| compound | system | functional | remark | mean Bader charge of In [e] | mean Bader charge of Hf [e] | mean Bader charge of O [e] |
|---|---|---|---|---|---|---|
| tetragonal (P42/nmc) HfO2 with In on 6.25% of the cation sites and compensating vacancies on 1.56% of the O sites | clamped to the polar phase's (001) plane at -2% biaxial strain, in its own lowest orientation, one quasi-random Hf30In2O63 cell | r²SCAN+rVV10 | the tetragonal cell is distorted, and is tetragonal only on average | 2.00 | 2.73 | -1.36 |